CoAlSi [F4̄3m] by DFT-r2SCAN → formation energy per atom -0.33 eV per atom
TiVOs₆B₁₆ [P6̄m2] by DFT-r2SCAN → formation energy per atom -0.38 eV per atom